Simulation summary

compound, system, functional, zero-point correction to the activation barrier from the adsorbed state [eV], change in zero-point energy from the separated reactants to the transition state [eV], "change in zero-point energy on adsorption, before reaction [eV]", zero-point contribution to the reaction energy with reactants and products both at infinite separation [eV]
(100) HfF4 with one additional HfF4 unit, "ligand transfer F* + Al(CH3)3 → CH3* + AlF(CH3)2, which hands CH3 to the added Hf atom (originally bonded to 6 F), 1.52 nm² cell", r²SCAN+rVV10, -0.04, 0.01, 0.06, -0.01